the reaction RhCl3* + AlI2* → AlClI2* + RhCl2* on Al/Rh-terminated RhAl(110) was studied in rev-vdW-DF2 (remark: close to its periodic image, so may depend on the cell's size), where its Rh–Cl distance in the transition state, breaking bond equals 2.77 Å, its forming Cl-Al bond distance at the TS equals 3.40 Å, its ν_imag of the transition state (magnitude, slab frozen) equals 118 cm-1, its q_ads(TS), net Bader charge equals -0.96 e and its zero-point vibrational energy correction to the forward reaction barrier equals 0.00 eV.
the conversion of adsorbed RhCl3 and adsorbed boron into adsorbed RhCl2 and adsorbed BCl on Rh(111) was studied in rev-vdW-DF2, where its Rh–Cl distance in the transition state, breaking bond equals 2.56 Å, its forming Cl-B bond distance at the TS equals 2.47 Å, its ν_imag of the transition state (magnitude, slab frozen) equals 78 cm-1, its q_ads(TS), net Bader charge equals -0.36 e and its zero-point vibrational energy correction to the forward reaction barrier equals -0.01 eV.